Calculated properties

Task: estimate the WC result for cubic Rb₂PdH₆ [Fm-3m].
Answer: bulk elastic modulus 14 GPa

Q: What does r²SCAN give for Cs3NbO8 [I-42m] (on the lattice of Rb3NbO8)?
A: The bulk elastic modulus is 62 GPa.

Q: What does BLYP give for CdHg3S4 [P-43m] (on the lattice of MgHg3S4)?
A: The bulk elastic modulus is 51 GPa.

Task: estimate the SevenNet-0 (machine-learned potential) result for orthorhombic Ba₄SrPbN₂Bi₂ [Cmmm].
Answer: bulk elastic modulus 37 GPa

Task: estimate the PET-OMat-S (machine-learned potential) result for tetragonal V₂MnAl [P4₂/mmc].
Answer: bulk elastic modulus 160 GPa

Task: estimate the MACE-MPA-0 (machine-learned potential) result for rhombohedral InAlO₃ [R3c].
Answer: bulk elastic modulus 167 GPa

Q: What does MACE-MPA-0 (machine-learned potential) give for Fe2Co5Ni3 [C2/m]?
A: The bulk elastic modulus is 183 GPa.

Task: estimate the HSE result for tetragonal MgY₃Ga₂ [P4/mmm].
Answer: bulk elastic modulus 59 GPa